Calculated properties

Formula  Symmetry  Method  Remark  Result
tetragonal AlAg2BS4  I-4  vdW-DF-cx  -  hole effective mass (harmonic mean over directions) 0.879 m_0
Pb2Ge2S3Se  R-3m  r2SCAN meta-GGA  doubtful: the gap is so narrow that the bands may be inverted  hole effective mass (harmonic mean over directions) 0.086 m_0
LiIrSe2  P-3m1  r2SCAN meta-GGA  doubtful: two programs disagree under PBEsol  hole effective mass (harmonic mean over directions) 0.696 m_0
orthorhombic BiAl5As2Se3  Pmm2  HSE12s+SOC  -  hole effective mass (harmonic mean over directions) 0.262 m_0; formation energy referenced to the Pmm2 phases of Al5As3Se3 and Al5Bi3Se3 19.13 meV per atom